Computed values

At the HSE06 level, LiCu3TiS4 (space group P-43m) (on the r2SCAN structure) shows a theoretical smallest direct gap of 3.03 eV.